Simulation summary

When CH$_3$OH(ads) → CH$_3$O(ads) + H(ads) on MeCp-covered Rh(211) (1.7 MeCp/nm²) (in-plane cell area 1.78 nm²) is calculated with harmonic transition-state theory on RPBE//rev-vdW-DF2 (remark: the layer has a lower arrangement that the search missed; any barrier to entering the layer is left out), the log10 of the reaction probability per collision from the gas (300 °C, if the layer doesn't block it) is -7.2.
We ran harmonic transition-state theory on RPBE//rev-vdW-DF2 on the splitting of surface-bound CH$_3$CH(CH$_3$)OH into surface-bound CH$_3$C(CH$_3$)OH and H on the ruthenium (0001) surface already carrying 1.9 cyclopentadienyl ligands per square nanometer (in-plane cell area 1.59 nm²) (remark: any barrier to entering the layer is left out; may be too fast, as any rise to the separated fragments isn't counted) and found that its log10 of the reaction probability per collision from the gas (300 °C, if the layer doesn't block it) is -17.6.
We ran harmonic transition-state theory on RPBE//rev-vdW-DF2 on the reaction Ir(EtCp)(chd)* → Ir(cyclo[C(CHCH3)CHCHCHCH])(chd)* + H* on Ir(211) precovered with 7.7 CO per nm² (1.82 nm² cell, chd: 1,3-cyclohexadiene) (remark: the barrier may be far too high, as the path may not begin at the reactant's lowest pose; may be too fast, as any rise to the separated fragments isn't counted) and found that its log10 of the reaction probability per collision from the gas (300 °C, if the layer doesn't block it) is -51.8.
When the reaction Ni(Me-amd)2* → Ni(CH3NC(CH3)NCH2)(Me-amd)* + H* on Al/Ni-terminated NiAl(110) precovered with 7.3 CH3 per nm² (1.64 nm² cell, Me-amd: N,N'-dimethylacetamidinate) is calculated with harmonic transition-state theory on rev-vdW-DF2 (remark: this method missed its lab check on clean surfaces' barriers; the barrier may be far too high, as the path may not begin at the reactant's lowest pose; the surface itself rearranges; the layer rearranges into a higher form than its reference, and a lower one may exist; may be too fast, as any rise to the separated fragments isn't counted), the log10 of the reaction probability per collision from the gas (300 °C, if the layer doesn't block it) is -14.7.
When the reaction Mo(PhEt)2* → Mo(PhEt)* + PhEt* on Mo(110) precovered with 4.6 O per nm² (1.75 nm² cell, PhEt: ethylbenzene) is calculated with harmonic transition-state theory on rev-vdW-DF2 (remark: this method missed its lab check on clean surfaces' barriers; the path may rise further; any barrier to entering the layer is left out; only an estimate, as no saddle converged; may be too fast, as any rise to the separated fragments isn't counted), the log10 of the reaction probability per collision from the gas (300 °C, if the layer doesn't block it) is 0.0.
When SiH$_3$CH$_3$* → SiH$_2$CH$_3$* + H* on the Si-terminated CoSi$_2$(111) surface with 3.4 acac/nm² preadsorbed (1.49 nm² cell, acac: acetylacetonate) is calculated with harmonic transition-state theory on rev-vdW-DF2 (remark: this method missed its lab check on clean surfaces' barriers; the layer has a lower arrangement that the search missed), the log10 of the reaction probability per collision from the gas (300 °C, if the layer doesn't block it) is -11.9.
When the reaction Al(CH3)2Cl* → Al(CH3)2* + Cl* on Al-terminated RuAl(100) precovered with 3.1 (Cp) per nm² (1.61 nm² cell) is calculated with harmonic transition-state theory on r2SCAN+rVV10//rev-vdW-DF2 (remark: the same calculation in rev-vdW-DF2 missed its lab check on clean surfaces' barriers; the barrier may be far too high, as the top wasn't joined to the reactant; any barrier to entering the layer is left out; no saddle, as the path falls straight to the products; may be too fast, as any rise to the separated fragments isn't counted), the log10 of the reaction probability per collision from the gas (300 °C, if the layer doesn't block it) is -3.8.